{"formula": "TaTi3Zn2", "sg": "P-3m1, no. 164", "xc": "r2SCAN+SOC", "formation energy [eV per atom]": -0.11}
{"formula": "BaMoO6Sb", "sg": "P312, no. 149", "xc": "rMS-RPBEl", "near-Fermi-level density of states (DOS, window half-width ≈ 0.2 eV) [states/eV per atom]": 0.272}
{"formula": "Sb2Se2Te", "sg": "R3m, no. 160", "case": "uniaxially strained by +1.2% along [1-100]", "xc": "rMGGAC", "calculated VBM–CBM gap [eV]": 0.64}
{"formula": "TaSe2", "sg": "R-3m", "case": "+3.38% shear strain between [1-100] and [11-20]", "xc": "HSEsol+SOC", "calculated VBM–CBM gap [eV]": 0.00, "lab value": "unstrained TaSe2 (phase not stated): band gap 0 eV (a metal, no gap)"}
{"formula": "Fe2MnNi", "sg": "I4/mmm, no. 139", "xc": "MACE-MPA-0 (machine-learned potential)", "V/N [Å³ per atom]": 11.4}
{"formula": "ordered Na0.5Li0.5AuPbTe2", "sg": "P2, no. 3", "xc": "r2SCAN", "V/N [Å³ per atom]": 31.0}
{"formula": "BaMgPd2", "sg": "R-3m, no. 166", "xc": "r2SCAN", "formation energy [eV per atom]": -0.58}
{"formula": "CHf3N3Ta", "sg": "Immm, no. 71", "xc": "HSE06", "near-Fermi-level density of states (DOS, window half-width ≈ 0.2 eV) [states/eV per atom]": 0.238}
{"formula": "BaI5La", "sg": "C2/c, no. 15", "xc": "PET-MAD-S 1.6 (machine-learned potential)", "V/N [Å³ per atom]": 40.5}
{"formula": "Ga2S2Te", "sg": "Cc", "case": "+1.5% uniaxial strain along [100]", "xc": "evGW0@PBEsol", "calculated direct band gap [eV]": 2.975}
{"formula": "S3Se3Sn2Zr", "sg": "P3m1, no. 156", "case": "+1% isotropic strain within the (0001) plane", "xc": "r2SCAN+D3(BJ)", "strain energy [meV per atom]": 2.247, "average of the two in-plane principal stresses (tension taken as positive) [GPa]": 1.441}
{"formula": "AuIn2LiO4", "sg": "P-6m2, no. 187", "case": "external pressure of 4 GPa", "xc": "HSE06", "calculated direct band gap [eV]": 2.502}
{"formula": "NiRuTa2", "sg": "P4/mmm, no. 123", "xc": "LDA", "min. optical phonon freq. at Γ (imag. as negative) [cm-1]": 97.07}
{"formula": "ordered BaTe0.2Se0.8", "sg": "Immm, no. 71", "xc": "PBEsol", "calculated direct band gap [eV]": 1.722}
{"formula": "Ga2O6Sr3", "sg": "I4/mmm, no. 139", "xc": "PET-MAD-S 1.6+D3(BJ) (machine-learned potential)", "V/N [Å³ per atom]": 13.5}
{"formula": "InPd3", "sg": "Pm-3m, no. 221", "xc": "LDA", "min. optical phonon freq. at Γ (imag. as negative) [cm-1]": 128.6}
{"formula": "ordered Ge0.6Sn0.4SSe", "sg": "P3m1, no. 156", "xc": "HSE06+D3(BJ)", "V/N [Å³ per atom]": 21.3}
{"formula": "rhombohedral KNbO3", "case": "+2.4% isotropic strain within the (11-20) plane", "xc": "DD-PBE0", "calculated direct band gap [eV]": 4.960}
{"formula": "kesterite Ag2ZnGeS4", "sg": "I-4", "xc": "PET-OMat-S (machine-learned potential)", "formation energy [eV per atom]": -0.40, "lab value": "Ag2ZnGeS4 (phase not stated): formation enthalpy -449.2 kJ/mol (298 K)"}
{"formula": "MgCd3S2Te2", "sg": "Cm", "xc": "PBEsol", "remark": "doubtful", "static ε_r": 10.3}
{"formula": "Zr2VFe3", "sg": "R-3m", "case": "at 4 GPa", "xc": "PBEsol", "min. optical phonon freq. at Γ (imag. as negative) [cm-1]": 145.0}
{"formula": "BaCuIrNi", "sg": "R3m, no. 160", "xc": "HISS", "min. optical phonon freq. at Γ (imag. as negative) [cm-1]": 45.11}
{"formula": "PdV5", "sg": "Cmmm, no. 65", "xc": "r2SCAN", "mass density [g/cm³]": 7.440, "mean nearest-neighbor separation [Å]": 2.500, "unit-cell parameter a [Å]": 4.373, "unit-cell edge length b [Å]": 12.28, "c-axis lattice parameter [Å]": 3.003, "average first-shell bond length around the V site [Å]": 2.737}
{"formula": "BiLaNa2S2Te2", "sg": "P2/m, no. 10", "xc": "PBEsol", "bulk modulus B_0 [GPa]": 33}